Simulation summary

[DFT-PBE] argutite (GeO2), N-on-O substitution, 1 in every 16 substituted (remark: doubtful: it includes the strain energy of another functional's geometry): substitution energy = 4.22 eV
[vdW-DF] cubic Na2WO4, Mo-on-W substitution, 1 in every 4 substituted (remark: doubtful: it includes the strain energy of another functional's geometry): substitution energy = 0.77 eV
[DFT-r2SCAN] RbKAl2F8 (rubidium potassium aluminum fluoride) (#65), Si-on-Al substitution, 1 in every 4 substituted (remark: doubtful: it includes the strain energy of another functional's geometry): substitution energy = 6.59 eV
[r2SCAN+D3(BJ)] MoSSe (P-6m2), As substituting for Se (site 2 of 2), 1 in 12: substitution energy = 1.65 eV
[DFT (LDA)] NbW2MoS8 (niobium tungsten molybdenum sulfide) (#156), In-on-W substitution (site 1 of 2), 1 in every 6 substituted (remark: doubtful: it includes the strain energy of another functional's geometry): substitution energy = 4.87 eV
[DFT-PBE] B2 LaHg, Hf-on-La substitution, 1 in every 16 substituted: substitution energy = 1.72 eV
[MACE-MPA-0 (machine-learned potential)] zinc-blende BeSe, S-on-Se substitution, 1 in every 27 substituted: substitution energy = -0.41 eV
[DFT-PBEsol] AgCl (silver chloride) (#166), S-on-Cl substitution, 1-in-16 doping, with +2.4% equibiaxial strain parallel to (111): substitution energy = 1.07 eV
[DFT-r2SCAN] ScInSi2O7 (#5), Sn-on-In substitution, 1 in every 4 substituted (remark: doubtful: it includes the strain energy of another functional's geometry): substitution energy = 2.00 eV
[SevenNet-l3i5 (machine-learned potential)] GaAlAs2 (P3m1), Cd substituting for Ga (site 3 of 3), 1 in 9: substitution energy = 0.71 eV
[DFT-PBEsol] TaIrO4 (tantalum iridium oxide) (#31), Ti-on-Ta substitution, 1 in every 4 substituted: substitution energy = -1.49 eV
[DFT (LDA)] GeSiO4 (#65), F-on-O substitution (next to 2 Ge and 1 Si), 1 in every 16 substituted (remark: doubtful: it includes the strain energy of another functional's geometry): substitution energy = 2.17 eV
[DFT-r2SCAN] cubic PdSe2, As-on-Se substitution, 1 in every 16 substituted (remark: doubtful: it includes the strain energy of another functional's geometry): substitution energy = -0.30 eV
[DFT-PBEsol] Ag5Pb2O6 (silver lead oxide) (#162), Na-on-Ag substitution (3-fold site), 1 in every 10 substituted: substitution energy = -2.30 eV
[WC] Ge3Si3N8 (#174), C-on-N substitution (next to 1 Ge and 2 Si), 1 in every 24 substituted (remark: doubtful: it includes the strain energy of another functional's geometry): substitution energy = 3.20 eV
[DFT-PBE] CeAgZnAs2 (cerium silver zinc arsenide) (#156), Al-on-Zn substitution, 1 in every 6 substituted: substitution energy = 0.28 eV